DFT results

Crystal	Space group	Case	Method	Remark	Result
HfZrO4	Pc	Ta on Hf's site next to interstitial H, polar orthorhombic phase, Hf and Zr in alternate (001) planes, charge -2, C1 symmetry, local vibrational mode: the highest of 3	DFT (r2SCAN)	-	proportion of the vibrational mode's kinetic energy localised on the hydrogen of the defect 0.99
amorphous InGaZnO4 of low density (5.53 g/cm³)	-	In atom (bonded to 5 O; 3.02 Å from the defect) at an O vacancy holding one H (charge +1; as H on metal; the missing O was bonded to 3 In and 1 Ga; nearest metals Ga at 1.9 Å, In at 2.3 Å, In at 2.4 Å, In at 2.5 Å and In at 3.0 Å)	HSE06 on r2SCAN geometries	such values missed their lab check, which had only other elements; a learned potential made the glass	¹¹⁵In nuclear quadrupole coupling constant (C_Q) -235 MHz
gas-phase reaction CH3C(CH3)NCCH → CH3CNCCH + CH3	-	-	a collision-limit estimate on ωB97M-V//PBE0-D3(BJ) with Lindemann falloff	not checked against measurements	upper-limit log10 k (k in s⁻¹) at 300 °C with 100 Pa of N2 as bath gas -17.0
amorphous HfO2 with 6.7 OH per nm²	-	reaction [CHO2]* + HfCp(NMe2)3 → NMe2* + [CHO2]Hf(C5H5)(NMe2)2* (HfCp(NMe2)3 = (cyclopentadienyl)tris(dimethylamido)hafnium) at a full inhibitor layer of HCOOH (bound by HCOOH + OH* → CHO2* + H2O; 6.7 per nm²), less one molecule per cell,, 1.19 nm² cell, gas at 10 Pa	transition-state theory on ωB97M-V//r2SCAN+rVV10	not checked against measurements; from a constrained structure, not a true saddle; one patch of a glass that a learned potential made; the top may be a constrained point on the way into the layer; with estimated vibrations	Arrhenius activation energy of the reaction from the adsorbed state at 250 °C 0.56 eV; log10 of the rate constant from the adsorbed state in s⁻¹ at 250 °C 2.7; log10 of the reverse rate constant in s⁻¹ at 250 °C 5.1; log10(r_fwd / s⁻¹) per site at 250 °C, reverse reaction neglected -2.0
N_O in amorphous In-Ga-Zn-O (In:Ga:Zn = 5:1:3)	-	O site originally coordinated by Zn (2.06 Å) and three In (2.09, 2.12 and 2.46 Å)	hybrid DFT (HSE06)	a learned potential made the glass; not checked against measurements, and a related check on crystals missed; the RPA puts such levels lower in energy; one site in one model	(+/-) charge transition level below the CBM 0.54 eV
amorphous InGa3Zn2O8 with an amorphous HfO2 overlayer	-	O atom (bonded to 1 Zn at 2.06 Å and 3 Hf at 2.15 to 2.20 Å; 4.7 Å from the defect's centre; 2.6 Å into the amorphous HfO2 from the interface) at an O vacancy (charge +2; 5.8 Å into the amorphous HfO2 from the interface) in a stack	r2SCAN ΔSCF on HSE06 geometries	atoms' shifts narrowly missed their lab check; one small model of the interface	O 1s binding energy shift with respect to the same atom without the defect 0.91 eV
clean (0001) facet of α-phase Al2O3	-	ordered monolayer of the thiol C12H23F3S (R-SH → RS* + H*, R = 12,12,12-trifluorododecyl, H* on a surface anion)	optB88-vdW on rev-vdW-DF2 geometries	not checked against measurements; a small difference, which magnifies errors	differential reaction energy per molecule from 2.56 to 3.41 molecules/nm² (negative = favorable) -3.0 eV
α-cristobalite SiO2(101) terminated by 4.9 non-geminal single silanol groups per nm²	-	reaction O-Zr(C5H5)(NMe2)2* + O3 → O-Zr(C5H5)(NMe2)(NMeCH2-OOOH)* (oxidant's insertion; following O-H* + ZrCp(NMe2)3 → O-Zr(C5H5)(NMe2)2* + HNMe2; the grafted Zr is bonded to one O of the surface), surface cell area 1.63 nm²	rev-vdW-DF2//r2SCAN+rVV10	not checked against measurements	E(product) − E(separated reactants) -1.93 eV; E(product, best site found) − E(separated reactants) -2.34 eV
amorphous In-Ga-O with In:Ga = 1:2	-	O atom (bonded to 1 In and 2 Ga; 3.44 Å from the defect) (the higher in shift of 2 such) at an O vacancy (charge +2; the missing O was bonded to 1 In and 2 Ga; nearest metals Ga at 1.7 Å, Ga at 1.9 Å, In at 2.2 Å, In at 3.2 Å and Ga at 3.5 Å)	DFT (r2SCAN)	not checked against measurements; a learned potential made the glass; without the cell's charged background, about 0.2 eV higher per unit of positive charge; with the core hole its sign may differ	O 1s BE shift (initial state only) vs. mean O BE of the defect-free film 0.14 eV; initial-state contribution to the O 1s binding energy shift, referenced to the same atom with no defect present 0.02 eV
wurtzite Al0.67Sc0.33N with Si on 4.17% of the cation sites and C on 4.17% of the anion sites	-	stress-free, one quasi-random Al30Sc16Si2C2N46 cell	r2SCAN+rVV10	-	static k value perpendicular to the c-axis at fixed strain 9.70; static relative permittivity ε_r along c at constant strain 13.75
SnF4 (bulk)	I4/mmm	etch reaction SnF4(s) + CH4(g) → SnF3(CH3)(g) + HF(g)	rev-vdW-DF2//r2SCAN+rVV10	only r2SCAN+rVV10 has a lab check's verdict	net reaction energy per atom removed 1.68 eV
removal of CO from gaseous FeBr(CO) to leave FeBr	-	-	B2GP-PLYP-D3(BJ)//ωB97X-D3(BJ)	not checked against measurements; a ground state's spin is unsure	D_0 1.88 eV
bare Cu(111)	-	Cl atom (in CH3Cl2Si; bonded to Si) of reacted SiMeCl3 (split into CH3Cl2Si (on Cu) and Cl (on Cu)), coverage 1.14 per nm²	r2SCAN ΔSCF on r2SCAN+rVV10 geometries	its lab check passed, but had no case like this; other products may be lower	Cl 2p3/2 XPS peak position on a Fermi-referenced binding-energy scale calibrated with one measured line 198.89 eV
non-crystalline In–Ga–Zn oxide with [In]:[Ga]:[Zn] = 1:1:4	-	O atom (neighbours Ga at 1.87 Å (which has 4 O), Zn at 2.02 Å (4 O), Zn at 2.08 Å (4 O), Zn at 2.31 Å (4 O); 2.75 Å from the defect) at an O vacancy holding one H (charge +1; as H on metal; the missing O was bonded to 2 Ga and 1 Zn; nearest metals Zn at 1.9 Å, Ga at 1.9 Å, Ga at 1.9 Å, Ga at 3.2 Å and Ga at 3.4 Å)	LAK ΔSCF on r2SCAN geometries	not checked against measurements; a learned potential made the glass; without the cell's charged background, about 0.2 eV higher per unit of positive charge	O 1s XPS binding energy shift vs. the mean over O atoms in the defect-free film 0.29 eV
non-crystalline In–Ga–Zn oxide with [In]:[Ga]:[Zn] = 1:2:1	-	Zn atom (bonded to 5 O at 1.94 to 2.35 Å), quenched sample no. 3, free of defects	HSE06 on r2SCAN geometries	such values missed their lab check; a learned potential made the glass	QCC C_Q for Zn-67 -18.4 MHz
Cl-covered Si(001)-2×1	-	reaction SiH4(g) + Cl* → H* + SiH3Cl(g) (exchange with a surface group; the two bonds swap partners) at a surface Si atom, 2.36 nm² cell	HSE06-D3(BJ)//r2SCAN+rVV10	not checked against measurements	activation energy from the adsorbed state 1.53 eV; ΔE‡ measured from the infinitely separated reactants 1.36 eV; E_a,rev (from adsorbed products) 1.35 eV